Compound & Space group & Case & Theory & Remark & Result \\
\hline
Al₂GeSe & I4̄2d & (001) in-plane biaxial strain of +1% & DD-RSH-CAM & - & calculated band gap Eg 1.9 eV \\
YNaSTe & R3m & lattice parameters set to YInSTe values & WC & - & calculated band gap Eg 1.3 eV \\
Cs₂La₂SSe₃ & P3m1 & - & GW (G0W0 from r2SCAN) & - & calculated lowest direct bandgap 3.818 eV \\
BaBeAsH & P3m1 & - & DFT-r2SCAN & - & maximum phonon frequency at Γ (simulation cell) 1523 1/cm \\
CsClI6 & R-3m & - & DFT-PBEsol & - & conduction-band effective mass 0.30 m₀ \\
ZrTe₂S₆ & C2/m & (001) in-plane biaxial strain of -1% & rVV10 & - & strain-induced change in total energy 1.127 meV/atom; average of the two in-plane principal stresses (tension taken as positive) -0.737 GPa \\
Ir₂Si & Fm3̄m & - & vdW-DF3-opt1 & - & lowest ω_opt(Γ) (< 0 if imaginary) 157.2 1/cm \\
Au₂Ag₃ & R3̄m & lattice parameters set to Ni₂Ag₃ values & DFT (LDA) & - & near-Fermi-level density of states (DOS, window half-width ≈ 0.2 eV) 0.243 states/eV per atom \\
CoSnSb & F4̄3m & - & DFT-r2SCAN & - & calculated band gap Eg 0.0 eV \\
Pt₂Cu₅Ni & I4/mmm & (100) in-plane biaxial strain of -1% & EAM (force field) & - & volume 12 Å^3/atom \\
chalcopyrite-type CuPN₂ & - & - & DFT (LDA) & - & volume 9 Å^3/atom \\
La₂Ta₃NbRu₆ & I4mm & - & DFT-PBEsol & - & formation energy from the elements -0.3 eV atom⁻¹ \\
zinc blende magnesium telluride & - & uniaxially strained by +1% along [110] & PET-OMAD-S (machine-learned potential) & - & strain-induced change in total energy 0.276 meV/atom; longitudinal stress in uniaxial tension (+) or compression (−) 0.270 GPa \\
moly disilicide (MoSi₂) & P4/mmm & lattice parameters set to MoAl₂ values & DFT-HSE06 & doubtful & mean Fermi velocity ⟨vF⟩ 7.154 10⁵ m/s \\
K₂GeCl₆ & I4/m & - & SCAN & doubtful: it includes the strain energy of another functional's geometry & formation energy from the elements -1.6 eV atom⁻¹ \\
LiCuGa2Se3S & P1 & - & SevenNet-0 (machine-learned potential) & - & VRH shear modulus G 18.63 GPa; E_VRH 49.21 GPa; maximum phonon frequency at Γ (simulation cell) 335.8 1/cm; enthalpy of mixing ΔH_mix from the I4̄ end members LiCuGa₂Se₄ and LiCuGa₂S₄ 3.124 meV/atom; Poisson's ratio (Hill) 0.321; polycrystalline P-wave velocity 3.977 km/s \\